First-principles data

* MoSeTe, two-dimensional crystal, biaxial in-plane strain ε = +3%: PBEsol lowest optical phonon at the zone centre (negative if imaginary) 135.5 cm⁻¹
* strontium nitride bromide (Sr₂NBr) (No. 166), lattice parameters set to Sr₂NCl values: optB88-vdW calculated band gap 1.83 eV
* TiHf₂GeSi₄ (No. 6), +2.4% axial strain in the [010] direction: r2SCAN density of states within about 0.2 eV of the Fermi level 0.434 states/eV per atom
* Nb₂CN (No. 166): PBEsol density 8.122 g/cm³, mean distance to the nearest neighbour 2.187 Å
* InBSb₂ (No. 156): PBEsol volume 25.2 Å³/atom
* Ga6Al2NP7 (Pm), -1.6% biaxial strain in the (100) plane: HSE06@PBE calculated smallest direct gap 1.427 eV
* Co₆MgGe₃Si₃ (No. 187): PBE formation energy -0.36 eV/atom
* rubidium hexafluorostannate (Rb₂SnF₆) (No. 164): PBE bulk modulus 22 GPa